First-principles data

Formula	Space group	Case	Method	Remark	Result
tetragonal YPd$_2$Ge$_2$	#139	-	LAK	-	average DOS within approximately ±0.2 eV of the Fermi level 0.506 states/eV per atom
tetragonal Ti$_2$CoAl	#139	-	DFT-r2SCAN	-	average DOS within approximately ±0.2 eV of the Fermi level 0.792 states/eV per atom; spin polarisation of the electronic states near the Fermi level 27.99 %; largest local spin magnetic moment μ$_{spin}$ 1.163 μB
A15 Cr3Pt	Pm-3n	-	DFT-PBEsol	-	average DOS within approximately ±0.2 eV of the Fermi level 1.390 states/eV per atom
tetragonal Zr$_2$MoGe$_2$	#127	-	WC	doubtful: the k-mesh, or the interpolation on it, may be too coarse	average DOS within approximately ±0.2 eV of the Fermi level 0.294 states/eV per atom
tetragonal Cu$_4$SnO$_5$	#87	-	DFT-r2SCAN	-	average DOS within approximately ±0.2 eV of the Fermi level 0.517 states/eV per atom
orthorhombic BaCu$_3$O$_4$	#65	+2.25% uniaxial strain along [001], other dimensions held	DFT (LDA)	-	average DOS within approximately ±0.2 eV of the Fermi level 0.382 states/eV per atom
tetragonal SmNiRuGe$_2$	#119	-	DFT-HSE06	doubtful: the cell isn't fully relaxed	average DOS within approximately ±0.2 eV of the Fermi level 0.455 states/eV per atom; spin polarisation of the electronic states near the Fermi level 28.98 %; largest local spin magnetic moment μ$_{spin}$ 5.265 μB
trigonal SnPt$_2$SSe$_5$	#156	+3% biaxial strain in the (0001) plane	HSE06+D3(BJ)	-	average DOS within approximately ±0.2 eV of the Fermi level 0.071 states/eV per atom
cubic Ta$_3$Ru	#223	-	AM05	-	average DOS within approximately ±0.2 eV of the Fermi level 0.625 states/eV per atom
hexagonal EuLiP	#194	-	PBEsol+SOC	-	average DOS within approximately ±0.2 eV of the Fermi level 1.477 states/eV per atom; largest local spin magnetic moment μ$_{spin}$ 6.531 μB; maximum magnitude of the site-projected orbital moment 0.350 μB
hexagonal AgSn	#191	-	DFT-r2SCAN	doubtful	average DOS within approximately ±0.2 eV of the Fermi level 0.404 states/eV per atom
YRu2Cd3	P6/mmm	at 10 GPa	DFT (LDA)	-	average DOS within approximately ±0.2 eV of the Fermi level 0.930 states/eV per atom
tetragonal Ba$_2$SrInO	#123	-	MS-PBEl	-	average DOS within approximately ±0.2 eV of the Fermi level 0.745 states/eV per atom
trigonal CoAg$_4$Cu$_5$	#156	-	DFT-r2SCAN	-	average DOS within approximately ±0.2 eV of the Fermi level 0.375 states/eV per atom; spin polarisation of the electronic states near the Fermi level -24.10 %; largest local spin magnetic moment μ$_{spin}$ 2.022 μB
orthorhombic CoIrAgCu	#25	-	HSE12s	doubtful: it relaxed to a cell whose proportions differ from the given one's by over 8%	average DOS within approximately ±0.2 eV of the Fermi level 0.262 states/eV per atom; spin polarisation of the electronic states near the Fermi level -12.54 %; largest local spin magnetic moment μ$_{spin}$ 2.719 μB
Mo4AlGeC2	P-6m2	+2.4% biaxial strain in the (10-10) plane, other dimensions held	optB88-vdW	-	average DOS within approximately ±0.2 eV of the Fermi level 0.619 states/eV per atom
orthorhombic Mn$_2$Fe$_2$Pd$_3$	#44	-	DFT-HSE06	-	average DOS within approximately ±0.2 eV of the Fermi level 0.297 states/eV per atom; spin polarisation of the electronic states near the Fermi level -30.99 %; largest local spin magnetic moment μ$_{spin}$ 3.875 μB
tetragonal NpAsS	#129	+1% biaxial strain in the (001) plane	DFT-PBEsol	-	average DOS within approximately ±0.2 eV of the Fermi level 1.809 states/eV per atom; spin polarisation of the electronic states near the Fermi level 85.41 %; largest local spin magnetic moment μ$_{spin}$ 3.552 μB; energy relative to the unstrained structure 3.279 meV atom⁻¹; mean biaxial stress (tension positive) 2.687 GPa
Co4AgIr	P4/mmm	-	DFT (LDA)	-	average DOS within approximately ±0.2 eV of the Fermi level 1.380 states/eV per atom; spin polarisation of the electronic states near the Fermi level -35.03 %; largest local spin magnetic moment μ$_{spin}$ 1.673 μB
Fe7Sn	I4/mmm	-3% uniaxial strain along [001], other dimensions held	DFT-r2SCAN	-	average DOS within approximately ±0.2 eV of the Fermi level 0.502 states/eV per atom; spin polarisation of the electronic states near the Fermi level -32.73 %; largest local spin magnetic moment μ$_{spin}$ 2.654 μB
orthorhombic Au$_2$GeS$_3$	#44	-	DFT-HSE06	-	average DOS within approximately ±0.2 eV of the Fermi level 0.094 states/eV per atom
tetragonal Pt$_5$Ni$_4$Ag	#123	-	DFT-PBEsol	-	average DOS within approximately ±0.2 eV of the Fermi level 1.364 states/eV per atom; spin polarisation of the electronic states near the Fermi level -37.10 %; largest local spin magnetic moment μ$_{spin}$ 0.660 μB; magnetocrystalline anisotropy energy (MAE, easy axis positive) 0.354 meV atom⁻¹; magnetocrystalline anisotropy energy density (positive for an easy axis) 4.232 MJ/m³; m$_L$ (most magnetic element) 0.014 μB
orthorhombic Ba$_2$AgAuIn	#44	+2.4% uniaxial strain along [010]	vdW-DF2	doubtful: it relaxed to a cell whose proportions differ from the given one's by over 8%	average DOS within approximately ±0.2 eV of the Fermi level 0.768 states/eV per atom; energy relative to the unstrained structure 1.579 meV atom⁻¹; σ$_{uniaxial}$ (tensile > 0) 0.609 GPa
tetragonal U$_2$BiN$_2$	#139	+0.8% biaxial strain in the (001) plane	DFT-r2SCAN	-	average DOS within approximately ±0.2 eV of the Fermi level 1.014 states/eV per atom; spin polarisation of the electronic states near the Fermi level 82.48 %; largest local spin magnetic moment μ$_{spin}$ 1.392 μB; energy relative to the unstrained structure 1.649 meV atom⁻¹; mean biaxial stress (tension positive) 1.743 GPa